Simulation summary

Within DFT (r2SCAN), an In atom (bonded to 5 O; 3.36 Å from the defect) at interstitial H (charge -1; as a hydroxyl; nearest metals Zn at 2.4 Å, Zn at 2.6 Å, In at 2.8 Å, Zn at 3.2 Å and In at 3.3 Å) in amorphous InGaZnO4 with a low mass density of 5.53 g cm⁻³ (remark: such values missed their lab check, which had only other elements; a learned potential made the glass; metals trap two of the electrons, and in HSE06 such forms are almost never as stable as charge +1) is found to have a ¹¹⁵In NQCC (C_Q) of 361 MHz and a quadrupole asymmetry parameter η of 0.39.